Calculated properties

At the r²SCAN+U level, CuCo2(PO4)2 in P-1 shows a ⟨V_Bader⟩(Cu) of 11.1 Å^3, a ⟨V_Bader⟩(Co) of 10.2 Å^3, a ⟨V_Bader⟩(P) of 2.7 Å^3 and a ⟨V_Bader⟩(O) of 13.5 Å^3. According to DFT-r2SCAN, tetragonal Sc5AuGa2 in I4/mcm has a real dielectric function ε1(633 nm) of -5.0 and an imaginary part of the dielectric function at 633 nm of 12. According to DFT-r2SCAN, tetragonal Mg2Pt in I4/mcm has a spectral width of the hyperbolic regime of 0.14 eV and an interband ε2 averaged over 800–2500 nm of 22. At the DFT-r2SCAN level, Sr3Cu2Fe2O5S2 in I4/mmm shows an average spin moment per Fe atom including induced moments of 4.7 μB. According to r²SCAN+rVV10, triclinic C12H20N2O2 in P-1 has a nearest-neighbour bond length d(H–N) of 1.02 Å, a nearest-neighbour bond length d(C–H) of 1.08 Å, a nearest-neighbour bond length d(C–O) of 1.22 Å and a nearest-neighbour bond length d(C–N) of 1.32 Å. According to DFT-r2SCAN, Ni9Al2Sb in P4/mmm has a ρλ figure of merit along the worst transport axis of 85.5 ×10⁻¹⁶ Ω m². At the DFT-r2SCAN level, tetragonal BaAuAl2Ge in I4mm shows a DOS at EF of 0.28 per eV per atom. At the DFT-r2SCAN level, Y4RuPt3 in P4/mmm (remark: metallic, and in good metals electrons carry most of the heat) shows a B/G of 2.65, a longitudinal sound velocity vL of 4.17 km/s, a shear sound velocity of 2.09 km/s, an average sound speed v_avg of 2.35 km/s, a T_Debye of 255 K and a κph,min of 0.62 W/(m·K). At the DFT-r2SCAN level, monoclinic TiNb2O7 in Cm shows an electron mass parallel to the b-axis of 0.52 m₀, an electron effective mass at 4° from [10−1] of 1.3 m₀ and an electron effective mass at 25° from the normal to the ab plane of 2.1 m₀. At the DFT-r2SCAN level, tetragonal Sc2PdGe2 in P4/mbm shows an electron occupation of the 3d subshell per scandium atom of 1.9, a DOS-weighted average of E − EF over occupied Sc 3d states of -1.98 eV, an electron occupation of the 4d subshell per palladium atom of 9.2, a DOS-weighted average of E − EF over occupied Pd 4d states of -3.67 eV, an electron occupation of the 4s subshell per germanium atom of 1.4 and a DOS-weighted average of E − EF over occupied Ge 4s states of -9.24 eV. At the DFT-r2SCAN level, rhombohedral Bi4F15 in R-3c shows a ⟨V_Bader⟩(Bi) of 14.3 Å^3 and a ⟨V_Bader⟩(F) of 15.6 Å^3. According to DFT-HSE06, tetragonal Rb2LaGaO4 in I-4 has a computed E_gap of 4.5 eV. According to DFT-r2SCAN, cubic Mo3AuN in Pm-3m has a λ_dip (reflectance) of 460 nm and a minimum reflectance of the dip of 55 %. At the r²SCAN+U level, trigonal CdInNpBr6 in P-31c shows a μ0M of 0.14 T. According to r²SCAN+rVV10, orthorhombic Y3ZnS in Pnma has an electron occupation of the 4d subshell per yttrium atom of 2.2, a DOS-weighted average of E − EF over occupied Y 4d states of -1.82 eV, an electron occupation of the 3d subshell per zinc atom of 9.9, a DOS-weighted average of E − EF over occupied Zn 3d states of -7.02 eV, an electron occupation of the 3p subshell per sulfur atom of 4.6 and a DOS-weighted average of E − EF over occupied S 3p states of -5.15 eV. According to r²SCAN+rVV10 shifted to the HSE06 gap, monoclinic C4H3NO3 in P21/c has an absorption threshold for vertical transitions at α = 1 μm⁻¹ of 4.41 eV, a computed offset of the absorption onset above the band gap of 0.20 eV, an absorption threshold for vertical transitions at α = 10 μm⁻¹ of 4.49 eV, a direct absorption coefficient at 589 nm of 0.00 per μm and a maximum theoretical PV efficiency for a 0.5-micrometer-thick absorber (direct absorption only) of 0.0 %.